{"formula": "interstitial oxygen near the interface of SiO2 with Si0.75Ge0.25(001) pseudomorphically strained to Si", "case": "1.8-Å depth in Si0.75Ge0.25 relative to interface 1, 2 Si first neighbours at q = 0 versus 2 at q = -2", "xc": "HSE", "remark": "one site in one model; one charge is only metastable; the defect moves or rebonds away from this site; its depth differs with its charge; this method missed its lab check", "trap energy ET − EV for the 0/-2 transition, with respect to the Si0.75Ge0.25 valence band [eV]": 2.43, "conduction band minimum of Si0.75Ge0.25 minus the (0/-2) charge transition level [eV]": -1.52, "0/-2 CTL referenced to the VBM of amorphous SiO2 [eV]": 6.21, "trap depth below the conduction band of amorphous SiO2, 0/-2 transition [eV]": 1.26}
{"formula": "P on Si's site with added H near the interface of HfO2/SiO2 on Si0.75Ge0.25(001) strained to Si", "case": "2.1 Å into the Si0.75Ge0.25 from interface 1, the upper (001) face of Si0.75Ge0.25 against SiO2", "xc": "HISS", "remark": "one site in one model; one charge is only metastable; includes a wider rearrangement of the stack; its depth differs with its charge; the same calculation in HSE06 missed its lab check", "trap energy ET − EV for the +2/+1 transition, with respect to the Si0.75Ge0.25 valence band [eV]": -0.20, "trap energy ET − EV for the +2/0 transition, with respect to the Si0.75Ge0.25 valence band [eV]": -0.43, "trap energy ET − EV for the +1/0 transition, with respect to the Si0.75Ge0.25 valence band [eV]": -0.65}